Computed values

crystal; symmetry; system; method; remark; result
Pd7Ga3; C2/m; -; r2SCAN+D3(BJ)-ATM; -; density of states within about 0.2 eV of the Fermi energy 0.273 states/eV per atom
MoVSSe3; P3m1, No. 156; -; r2SCAN+rVV10; -; "density of states within about 0.2 eV of the Fermi energy 0.152 states/eV per atom; spin polarisation near the Fermi level -49.42 %; maximum local spin moment 1.000 μ_B"
GeCSi6; R3, No. 146; -2% biaxial strain parallel to (0001); DFT-PBE; -; "density of states within about 0.2 eV of the Fermi energy 0.152 states/eV per atom; total energy per atom referenced to zero strain 7.692 meV/atom; average in-plane normal stress (+ tensile, − compressive) -3.716 GPa"
MnFeCo2; P2/m, No. 10; +1% [100] uniaxial strain; DFT-PBE; doubtful; density of states within about 0.2 eV of the Fermi energy 0.987 states/eV per atom